Calculated properties

ScMnCo4 [P-6m2] | r2SCAN meta-GGA | density: 6.90 g/cm³ | energy above competing phases: 108 meV/atom | cohesive energy: 4.49 eV/atom | states at Fermi level: 0.59 per eV per atom
Mg₃Zr₂Cl₂F₁₂ [C2/m] | r2SCAN meta-GGA | density: 2.83 g/cm³ | energy above competing phases: 36 meV/atom | cohesive energy: 5.22 eV/atom